Within hybrid DFT (HSE06), substitutional Si on the Al site next to substitutional B on the Al site in wurtzite aluminium nitride (charge 0, spin 1/2, about C1 symmetry, nucleus: Al with 4 N at 1.88 to 1.94 Å and 1 B at 2.46 Å, 2.46 Å from the atom with the most spin) (remark: the isotropic part lacks core polarization) is found to have a smallest-magnitude principal component of A(²⁷Al) of 1.94 MHz, a principal ²⁷Al hyperfine coupling of second-largest magnitude of -16.9 MHz and an aluminum-27 A-tensor principal value with the largest magnitude of -17.3 MHz.